{"formula": "hexagonal TaWCo₆", "sg": "P6̄m2, hexagonal", "xc": "PET-OMat-S (machine-learned potential)", "lowest zone-centre optic mode frequency (negative when imaginary) [cm⁻¹]": 98.95}
{"formula": "Ga3Al2As3Sb2", "sg": "I-4m2", "case": "-0.75% uniaxial strain along [110]", "xc": "DFT (PBE)", "unit-cell edge length a [angstrom]": 4.193, "lattice parameter c [angstrom]": 29.69, "theoretical density [g/cc]": 4.654, "avg. NN distance rNN [angstrom]": 2.544, "minimum first-shell distance around As [angstrom]": 2.518, "longest As bond length in the first coordination shell [angstrom]": 2.522}
{"formula": "rhombohedral indium monoselenide", "measured": "highest zone-centre phonon = 225 cm⁻¹ (γ (3R), single crystal, A1 nonpolar mode, Raman scattering)", "xc": "PET-MAD-S 1.6+D3(BJ) (machine-learned potential)", "remark": "without LO-TO splitting", "highest-frequency Γ mode without LO–TO splitting [cm⁻¹]": 233}
{"formula": "cubic TiCo₂Be", "sg": "Fm3̄m, cubic", "xc": "DFT (PBE)", "K0 [GPa]": 191}
{"formula": "β-silicon nitride", "case": "applied [112̄0]–[11̄00] shear of +1.5%", "measured": "unstrained Si3N4 (amorphous): band gap = 5.0 eV (approximate value)", "xc": "GFN1-xTB (tight binding)", "calculated Eg [eV]": 4.86}
{"formula": "wurtzite AlSb", "sg": "P63mc", "case": "-0.75% biaxial strain in the (0001) plane", "measured": "unstrained AlSb (phase not stated): band gap = 1.6 eV (indirect, conduction minimum at X)", "xc": "PBE+D3(BJ)", "calculated Eg [eV]": 1.15}
{"formula": "SrHfO3", "sg": "R3m", "case": "at 20 GPa", "xc": "SevenNet-l3i5 (machine-learned potential)", "V/N [Å^3/atom]": 12.9}
{"formula": "monoclinic MgCd₂MnS₄", "sg": "Pm, monoclinic", "case": "applied [100]–[001] shear of +5.4%", "xc": "DFT (r2SCAN)", "net spin moment [μB/atom]": 0.62}
{"formula": "orthorhombic ordered AlP₀.₅As₀.₅", "sg": "Pmn2₁, orthorhombic", "xc": "DFT (r2SCAN)", "theoretical density [g/cc]": 3.068, "avg. NN distance rNN [angstrom]": 2.390, "unit-cell edge length a [angstrom]": 3.941, "b [angstrom]": 7.887, "lattice parameter c [angstrom]": 5.567, "Al-site bond length averaged over the 4 nearest neighbours [angstrom]": 2.414}
{"formula": "orthorhombic RuCoPtNi", "sg": "Pmmm, orthorhombic", "xc": "MS2", "net spin moment [μB/atom]": 1.13}
{"formula": "tetragonal SrSnO₂S", "sg": "P4/mmm, tetragonal", "xc": "DFT (PBEsol)", "enthalpy of formation [eV atom⁻¹]": -1.66}
{"formula": "orthorhombic BaSrZr₂O₆", "sg": "Amm2, orthorhombic", "case": "uniaxially strained by +0.75% along [010]", "xc": "DFT (PBEsol)", "calculated Eg [eV]": 3.20}